crystal; case; functional; remark; result
CoCl on Co/Si-terminated CoSi(100) with 15.4 preadsorbed Si atoms per nm²; lateral cell area: 1.56 nm²; optB88-vdW//rev-vdW-DF2; "the same calculation in rev-vdW-DF2 missed its lab check on clean surfaces; the surface itself rearranges; the layer rearranges into a higher form than its reference, and a lower one may exist; an adsorbed state may be short-lived; the layer is metastable"; formation energy (against Co(s), HCl(g) and H2(g)) -1.35 eV
gas-phase dissociation Mg(OH)(OiPr)⁻ → Mg(OH) + OiPr⁻; -; ωB97M-V//ωB97X-D3(BJ); not checked against measurements; dissociation energy at 0 K 2.67 eV